Calculated properties

InGaZnO4 (amorphous, low density, 4.75 g/cm³), O atom (bonded to 1 In, 1 Ga and 1 Zn; 3.54 Å from the defect) at interstitial H (charge -1; as a hydroxyl; nearest metals Ga at 2.3 Å, In at 2.6 Å, Zn at 3.0 Å, Ga at 3.1 Å and In at 3.1 Å); r²SCAN (remark: not checked against measurements; a learned potential made the glass; metals trap two of the electrons, and in HSE06 such forms are almost never as stable as charge +1; without the cell's charged background, about 0.2 eV higher per unit of positive charge; with the core hole its sign may differ); initial-state O 1s binding-energy shift (relative to its element's mean in the defect-free film): -0.32 eV; initial-state O 1s binding-energy shift (relative to the same atom without the defect): -0.68 eV